Compound; Symmetry; Theory; Result
ZrFe3; P63/mmc; DFT (r2SCAN); "mean Bader effective charge QB of Zr 1.44 e; mean Bader effective charge QB of Fe -0.48 e"
intermetallic Y2Zn5Ga3; Ibam; DFT (r2SCAN); "mean Bader effective charge QB of Y 1.67 e; mean Bader effective charge QB of Zn -0.32 e; mean Bader effective charge QB of Ga -0.58 e"
AuICl4; C2/c; r²SCAN+rVV10; "mean Bader effective charge QB of Au 0.83 e; mean Bader effective charge QB of I 0.47 e; mean Bader effective charge QB of Cl -0.33 e"
Rb2NaLuCl6; Fm-3m; r²SCAN+rVV10; "mean Bader effective charge QB of Rb 0.90 e; mean Bader effective charge QB of Na 0.88 e; mean Bader effective charge QB of Lu 2.12 e; mean Bader effective charge QB of Cl -0.80 e"
LaAg4In2; I4/mmm; DFT (r2SCAN); "mean Bader effective charge QB of La 1.54 e; mean Bader effective charge QB of Ag -0.48 e; mean Bader effective charge QB of In 0.19 e"
intermetallic Ba2Pd; P6_3mc; r²SCAN+rVV10; "mean Bader effective charge QB of Ba 0.81 e; mean Bader effective charge QB of Pd -1.62 e"
Sr2Pd3Ge5 (strontium palladium germanide); Ibam; DFT (r2SCAN); "mean Bader effective charge QB of Sr 1.39 e; mean Bader effective charge QB of Pd -0.69 e; mean Bader effective charge QB of Ge -0.14 e"
intermetallic K8ZnTl10; P4/nnc; DFT (r2SCAN); "mean Bader effective charge QB of K 0.73 e; mean Bader effective charge QB of Zn -0.05 e; mean Bader effective charge QB of Tl -0.58 e"
Ba4Pt2Zn; Cm; DFT (r2SCAN); "mean Bader effective charge QB of Ba 1.05 e; mean Bader effective charge QB of Pt -1.64 e; mean Bader effective charge QB of Zn -0.94 e"
YIrO4; P21/c; DFT (r2SCAN); "mean Bader effective charge QB of Y 2.28 e; mean Bader effective charge QB of Ir 2.08 e; mean Bader effective charge QB of O -1.09 e"
W2Mo5; R-3m; DFT (r2SCAN); "mean Bader effective charge QB of W -0.18 e; mean Bader effective charge QB of Mo 0.07 e"
BiScOsO6; P-31c; DFT (r2SCAN); "mean Bader effective charge QB of Bi 2.12 e; mean Bader effective charge QB of Sc 2.11 e; mean Bader effective charge QB of Os 2.52 e; mean Bader effective charge QB of O -1.12 e"